| crystal | symmetry | case | theory | remark | result | experiment |
|---|---|---|---|---|---|---|
| Pb3Si5Ge8 | R3m, #160 | - | SG4 | doubtful: it includes the strain energy of another functional's geometry | heat of formation 0.22 eV per atom | - |
| SrMg2InGa | Fmm2, #42 | - | HSE06 hybrid DFT | - | electronic density of states near the Fermi level (within about 0.4 eV) 0.420 states/eV per atom; ω_max(Γ) of the simulation cell 241.5 cm-1 | - |
| α-titanium | P63/mmc, #194 | - | TM | - | theoretical band gap 0.00 eV | band gap 0 eV (a metal, no gap) |
| CuGa3P2S2 | P-4m2, #115 | - | PET-OMat-S (machine-learned potential) | without LO-TO splitting | top zone-centre optical mode 368 cm-1 | - |
| TiIn3 | I4/mmm, #139 | - | r²SCAN+rVV10 | - | volume per atom 20.8 Å3/atom | - |
| Nb2Si | I4/mcm | - | HSE06 hybrid DFT | - | heat of formation -0.70 eV per atom | - |
| PbZn4S4Te | R3m, #160 | cell parameters taken from CdZn4S4Te | PET-MAD-S 1.6 (machine-learned potential) | without LO-TO splitting | top zone-centre optical mode 365 cm-1 | - |
| Cs2PtCl2Br2 | Pmm2 | -2% biaxial strain in the (001) plane | r2SCAN meta-GGA | - | volume per atom 38.8 Å3/atom | - |
| Li2LaBiSe3S | Pm, #6 | - | DFT-LDA | - | mixing enthalpy with respect to P2/m Li2LaBiSe4 and P2/m Li2LaBiS4 -4.151 meV per atom | - |
| Sr2ScO3H | I4mm, #107 | - | DFT (PBEsol) | without LO-TO splitting | top zone-centre optical mode 1040 cm-1 | - |
| W3Rh | Fm-3m | - | DFT (PBEsol) | - | frequency of the lowest Γ-point optical mode (negative values denote imaginary frequencies) -45.77 cm-1 | - |
| Bi4As2SeS3 | Cm, #8 | - | HSE06 hybrid DFT | doubtful: it includes the strain energy of another functional's geometry | mixing enthalpy with respect to C2/m Bi2AsS2 and C2/m Bi2AsSe2 3.513 meV per atom | - |